{"formula": "gaseous SiO2", "case": "name: silicon dioxide", "xc": "G0W0@ωB97X-D3(BJ)//ωB97X-D3(BJ)", "remark": "not checked against measurements", "negative of the energy of occupied level 5 relative to vacuum, counted from the highest, degenerate levels grouped [eV]": 30.0, "negative of the energy of occupied level 6 relative to vacuum, counted from the highest, degenerate levels grouped [eV]": 30.8}